Calculations on RuCp2 adsorbed on Ru(0001), with a full layer of H in fcc hollows (associative (non-dissociative) adsorption at 0.99 nm⁻²) with r²SCAN+rVV10 yield a smallest interatomic distance between non-bonded adsorbate H and surface Ru atoms of 3.05 Å.